[detailed balance with unit sticking on r2SCAN+rVV10//rev-vdW-DF2] Al(N(CH3)2)(C2H5)2* on Al-terminated Al3Ti(110) (remark: the same calculation in rev-vdW-DF2 missed its lab check on binding energies; some starts fell apart, so it may be short-lived): log10(kd/s⁻¹) for desorption at 200 °C = -1.1, log10(kd/s⁻¹) for desorption at 300 °C = 2.4, log10(kd/s⁻¹) for desorption at 400 °C = 4.8
[rev-vdW-DF2] molybdenum dibromide dioxide (Cc) (remark: not checked against measurements; has imaginary modes): ΔGf at 200 °C (harmonic phonons) relative to solid Mo, O2(g) at 1 bar and Br2(g) at 1 bar = -1.152 eV/atom, ΔGf at 300 °C (harmonic phonons) relative to solid Mo, O2(g) at 1 bar and Br2(g) at 1 bar = -1.086 eV/atom, ΔGf at 400 °C (harmonic phonons) relative to solid Mo, O2(g) at 1 bar and Br2(g) at 1 bar = -1.022 eV/atom
[HSE06] 4H-silicon carbide (P63mc), Pt_C, 4H polytype, quasicubic carbon site, +2 charge state (remark: from a small supercell, whose images affect the defect strongly): minimum principal value of the onsite force-constant tensor Φii of the platinum atom = 19.7 eV/Å², middle eigenvalue of the on-site force-constant matrix of Pt = 19.7 eV/Å², on-site spring constant k_max of platinum in the direction of greatest stiffness = 22.4 eV/Å²
[PBEsol ΔSCF on r2SCAN+rVV10 geometries] α-cristobalite SiO2 (101) with silanol number αOH = 4.9 nm⁻² (single silanols), Hf atom (in C9H24HfN3; bonded to 3 N, and to 2 O of the surface) of the adsorbed product of the step O-H* + Hf(NEtMe)4 → O-Hf(NEtMe)3* + HNEtMe, adsorbed at a surface density of 0.61 × 10¹⁴ per cm² (remark: not checked against measurements; the product may have lower forms; less sure for a transition metal in a compound): chemical shift of the Hf 4f7/2 binding energy relative to hafnium bonded to 4 nitrogen atoms in gaseous tetrakis(ethylmethylamido)hafnium = 0.74 eV
[r2SCAN] a-InZnO (In:Zn = 1:5), In atom (bonded to 6 O at 2.10 to 2.39 Å), no defects, quench #2 (remark: such values missed their lab check, which had only other elements; a learned potential made the glass): C_Q (e²qQ/h) of ¹¹⁵In = 146 MHz, electric-field-gradient (EFG) asymmetry η = 0.62
[rev-vdW-DF2] reaction Ta(N(CH3)2)2(NH3)* → Ta(N(CH3)2)2(NH2)* + H* on N-terminated ε-TaN(10-11) (remark: this method missed its lab check): activation barrier relative to the adsorbed reactant = 0.66 eV
[rev-vdW-DF2//r2SCAN+rVV10] MeOH adsorbed on bare monoclinic HfO2(-111), non-dissociative adsorption, θ = 0.76 nm⁻²: adsorption energy, negative when adsorption is favourable = -1.36 eV
[r2SCAN] amorphous multicomponent oxide with In, Ga and Zn cations in a mole ratio of 5:1:6, Zn atom (bonded to 4 O; 3.67 Å from the defect) at interstitial H (charge -1; as H on metal; nearest metals In at 1.9 Å, In at 2.0 Å, In at 2.2 Å, Zn at 2.9 Å and In at 3.5 Å) (remark: such values missed their lab check; a learned potential made the glass; usually not the lowest form at this charge; includes a lasting rearrangement of the glass): electric quadrupole interaction constant C_Q(⁶⁷Zn) = 14.8 MHz, electric-field-gradient (EFG) asymmetry η = 0.89
[transition-state theory on HSE06-D3(BJ)//r2SCAN+rVV10] amorphous Si3N4 with 4.3 NH2 and 4.3 NH per nm², reaction N-H* + SiH2(NEt2)2 → N-SiH2(NEt2)* + HNEt2 (SiH2(NEt2)2 = bis(diethylamino)silane), 2.33 nm² cell, gas at 10 Pa (remark: r2SCAN+rVV10 missed its lab check on sticking probabilities; its edge-sharing tetrahedra may be unusually reactive; one patch of a glass that a learned potential made; the slab has a lower form): log10 of the net turnover frequency in s⁻¹ at 150 °C, neglecting competing reactions = -7.3, log10 of the net turnover frequency in s⁻¹ at 250 °C, neglecting competing reactions = -6.5, log10 of the net turnover frequency in s⁻¹ at 350 °C, neglecting competing reactions = -6.0, log10 of the net turnover frequency in s⁻¹ at 450 °C, neglecting competing reactions = -5.6
[transition-state theory on r2SCAN+rVV10] a single W adatom on Mo(110) with Ni in a quarter of its top layer (remark: not checked against measurements; the added element's arrangement is assumed; the prefactor is assumed, and may be tenfold off): Γex per path for adatom exchange with a surface atom at 25 °C = 8.3e-08 s⁻¹, Γex per path for adatom exchange with a surface atom at 100 °C = 0.00068 s⁻¹, Γex per path for adatom exchange with a surface atom at 250 °C = 20 s⁻¹, Γex per path for adatom exchange with a surface atom at 400 °C = 5900 s⁻¹
[r2SCAN+rVV10] charge-compensated Gd/Ce co-doped polar orthorhombic HfO2 (Pca2_1) with Gd on 6.25% and Ce on 3.12% of cation sites and vacancies on 1.56% of O sites, unstressed, one Hf29Gd2CeO63 special quasi-random structure, single-domain, long axis labelled 1, positive 3 along the polarization relative to the fluorite parent phase (remark: not checked against measurements): e33 = -1.36 C/m², e31 = -1.31 C/m², e32 = -1.44 C/m², e15 = -0.15 C/m², e24 = 0.61 C/m²
[dielectric-dependent range-separated hybrid r2SCAN] substitutional S at the Mo site in a freestanding 2H-MoS2 monolayer under a compressive biaxial strain of 2% (remark: a charge is only barely stable; such values missed their lab check): (−/2−) charge transition level above the VBM = 2.97 eV, (−/2−) charge transition level below the CBM = 0.05 eV, (-1/-2) charge transition level relative to the vacuum level = -3.61 eV
[r2SCAN+rVV10//rev-vdW-DF2] conversion of adsorbed NH3 and adsorbed oxygen into adsorbed NH2 and adsorbed OH on W(110) (remark: not checked against measurements): reaction energy with each species adsorbed separately = 0.40 eV
[r2SCAN+rVV10//rev-vdW-DF2] elementary step HCOOH* → HCOO* + H* on CO-covered Rh(111) with 6.0 preadsorbed CO per nm², slab area 1.01 × 10⁻¹⁴ cm² per cell (remark: the same calculation in rev-vdW-DF2 missed its lab check on clean surfaces' barriers; any barrier to entering the layer is left out; the slab's lower magnetic state isn't used): apparent activation barrier, referenced to the gas-phase reactant = -0.64 eV
[r2SCAN] aluminum nitride (P63mc), Frank–Shockley partial, b = 1/6⟨2-203⟩, line direction ⟨11-20⟩, stacking fault on (0001), lowest-energy core structure found, dislocation dipole array with core separation 16 Å (remark: not checked against measurements): shortest Al-N bond length at the N core = 1.77 Å, max. Al-N bond length, N core = 2.10 Å, homonuclear N-N bond length, N core = 1.58 Å
[transition-state theory on optB88-vdW//r2SCAN+rVV10] bare Cu(111), reaction Hf(NMe2)4 → Hf(NMe2)3* + NMe2* (Hf(NMe2)4 = tetrakis(dimethylamido)hafnium) at a full inhibitor layer of 3-hexyne (bound by hexyne → C6H9* + ½ H2; 2.7 per nm²), less one molecule per cell,, 1.48 nm² cell, gas at 10 Pa (remark: not checked against measurements; an unconfirmed saddle; the inhibitors move aside, over an unknown barrier; the product can fall back, so it assumes a further step that takes 1 s; with estimated vibrations): log10 of the net turnover frequency in s⁻¹ at 150 °C, neglecting competing reactions = -24.1, log10 of the net turnover frequency in s⁻¹ at 250 °C, neglecting competing reactions = -23.0, log10 of the net turnover frequency in s⁻¹ at 350 °C, neglecting competing reactions = -22.3
[rev-vdW-DF2] pseudomorphic Ir on Nb(100) (remark: the same calculation in r2SCAN+rVV10 missed its lab check on wetting): energy cost per film atom of growing monolayer 1 from strain-free bulk metal (negative when wetting is favoured) = -1.03 eV, formation energy per atom of monolayer 2 relative to the unstrained bulk metal = 0.98 eV, formation energy per atom of monolayer 3 relative to the unstrained bulk metal = 0.41 eV, change in surface free energy from the first ML at 0 K, with the metal chemical potential set to the bulk metal = -1.52 J m⁻², −E_ads per atom for the first monolayer, relative to free atoms (positive = bound) = 8.74 eV, E_buried − E_overlayer per film atom, for the first monolayer under the top substrate layer = 0.32 eV
[RPBE//rev-vdW-DF2] splitting of surface-bound SiIN(C(CH3)(NCH3))(CH3) into surface-bound SiN(C(CH3)(NCH3))(CH3) and one iodine adatom on the Ni-terminated (100) face of δ-phase Ni2Si (unit cell with b < a < c) (remark: an adsorbate has partly split): activation barrier relative to the adsorbed reactant = 0.02 eV
[LAK + Boltzmann transport with a constant mean free path] Ru3Sn7 (Im-3m), r2SCAN structure (remark: the same calculation in r2SCAN missed its lab check): weak-field ordinary Hall coefficient at 295 K = 7.56 ×10⁻¹⁰ m³/C
[r2SCAN] nickel monoaluminide (Pm-3m), free-standing 3.06 nm thick (111) film, 37 atomic planes thick, aluminum outermost on each side: separation of atomic planes 1 and 2 from the top after relaxation = 0.837 Å, separation of atomic planes 2 and 3 from the top after relaxation = 0.676 Å, separation of atomic planes 3 and 4 from the top after relaxation = 0.919 Å
[ωB97M-V//ωB97X-D3(BJ)] process SnCl(NH2)3(g) + e⁻ → Sn(NH2)3(g) + Cl⁺(g) + 2e⁻ (remark: not checked against measurements): 0 K thermochemical threshold energy = 16.93 eV
[ωB97X-D3(BJ)] gaseous LiMe, name: methyllithium: Hirshfeld charge of the lithium atom = 0.56 e, charge on the methyl ligand from Hirshfeld population analysis = -0.56 e
[B3LYP-D4/C-PCM] the fourth transition state in the aqueous cleavage of the Si-Ge bond of SiH(GeH3)F-GeH3 (a cluster model of SiGe) by F⁻, 3 further explicit waters, etchant at 1 mol/L, associative path; at this point: H transfer: Si–Ge distance to the leaving group = 4.275 Å, magnitude of the unstable-mode frequency = 1165 cm⁻¹
[HSE06] near-interfacial O_i defect in an a-HfO2/a-InGaZnO4 stack, 0.5 Å into the amorphous HfO2 from interface 1, bonded to 1 O + 1 Zn at charge +2, bonded to 1 Hf + 1 In + 1 Zn at charge -2 (remark: one site in one model; the glass itself may hold the carrier; a broken-symmetry spin state; its depth differs with its charge; this method missed its lab check): +2/+1 CTL referenced to the VBM of amorphous InGaZnO4 = 0.40 eV, CTL (+2/+1) depth below the a-InGaZnO4 CBM = 2.22 eV, +2/+1 CTL referenced to the VBM of amorphous HfO2 = 0.12 eV, CTL (+2/+1) depth below the a-HfO2 CBM = 5.43 eV
[r2SCAN+rVV10] 5-atom W cluster on bare CoSi2(111), ending in a Si-Co-Si trilayer (remark: this method missed its lab check; reactions weren't searched for, so a lower one may exist): energy of the surface-bond-breaking configuration relative to the lowest-energy intact configuration = -0.19 eV
[r2SCAN] In2O3 (Ia-3) with Sn on 3.12% of the In sites (9.5×10²⁰ cm⁻³), periodic array of neutral dopants, site beside 6 O, at the undoped r2SCAN lattice, site symmetry -3, no spin-orbit coupling (remark: not checked against measurements; another form is close in energy, and other methods may prefer it): no. of mobile electrons per dopant atom = 1
[r2SCAN with semicore states] amorphous In-Ga-Zn oxide (In:Ga:Zn = 1:3:2), O atom (bonded to 2 Ga and 2 Zn at 1.87 to 2.27 Å), defect-free, quenched sample 2 (remark: such values missed their lab check; a learned potential made the glass; the sign means little, as η is near 1): ¹⁷O NMR quadrupolar coupling parameter C_Q = 3.51 MHz
[transition-state theory on r2SCAN-D4//PBE0-D3(BJ)] gas-phase reaction InH2(NHtBu) → InH2(NH2) + Me2C=CH2 (remark: not checked against measurements): log10 k_uni (s⁻¹) in the high-pressure limit at 200 °C = -15.2, log10 k_uni (s⁻¹) in the high-pressure limit at 300 °C = -10.2, log10 k_uni (s⁻¹) in the high-pressure limit at 400 °C = -6.6
[r2SCAN+rVV10] Ge(100)-(2×1), with one H on each dimer atom, loss peak (mostly the Ge-H stretch of GeH bonded to three Ge) in the infrared difference spectrum (after less before, reacting groups only, field normal to the surface, 20 cm-1 line width) of the step Ge-H* + Hf(NEtMe)4 → Ge-Hf(NEtMe)3* + HNEtMe, 1.3 nm² cell (remark: the product may have lower forms): harm. freq. = 2067 cm⁻¹
[r2SCAN+rVV10] wurtzite AlN in which Be replaces 18.8% of the cations and 6.25% of the N sites are left vacant for charge compensation, stress-free, Al39Be9N45 SQS supercell, one configuration, monodomain: clamped-ion piezoelectric constant e33 = -0.34 C/m², e33 (internal-strain contribution) = 1.72 C/m², unrelaxed-ion elastic constant C33 = 431 GPa
[transition-state theory on CCSD(T)//ωB97M-V with Lindemann falloff] the gas-phase reaction CH3CH(CH3)NCCH2 → CH3CHCH2 + CH2CNH (remark: the same calculation in ωB97M-V missed its lab check on main-group rates): log10(k/s⁻¹) at 300 °C and 100 Pa N2 = -10.9
[LDA] wurtzite AlN with Sc on 16.7% of the cation sites, (0001) film at +2% biaxial strain, one quasi-random Al40Sc8N48 cell (remark: not checked against measurements): unit-cell dimension a = 3.226 Å, c-axis lattice parameter = 4.847 Å